Cr1 Te4 V2 (Cm)
functional: r²SCAN
elastic constant C46: 7.3 GPa

Ba2 Ga2 Ge1 (C2/m)
functional: r²SCAN
elastic constant C46: -0.1 GPa